Calculated properties

We ran PET-OMat-S (machine-learned potential) on a two-dimensional structure of HfSSeSn2Te4 and found that its enthalpy of mixing from the two-dimensional end members HfSn2S5Se and HfSn2Te5Se of the same structure type is -25.78 meV atom⁻¹.